First-principles data

Task: estimate the DFT-HSE06 result for Cl on O's site in Cd2(SO4)(OH)2 in C2/c (site 8f at 0.18 0.13 0.8).
Answer: transition level above valence band (+1/-1) 3.96 eV and transition level below conduction band (+1/-1) 0.61 eV

Task: estimate the DFT-HSE06 result for the (100) facet of corderoite (Hg3S2Cl2) (terminated by 2 Cl, with 2 Hg beneath, from the bulk band edges).
Answer: ionization energy 7.8 eV

Task: estimate the DFT-HSE06 result for LiHSO4(100) in P21/c (H-terminated, with O and S beneath, from the bulk band edges).
Answer: electron affinity 0.1 eV

Task: estimate the r²SCAN with HSE06 band edges result for F_O in Zn4V2O9 in P21 (2a (0.01, 0.18, 0.08)).
Answer: emission width at 300 K (hole capture at charge 0) 0.71 eV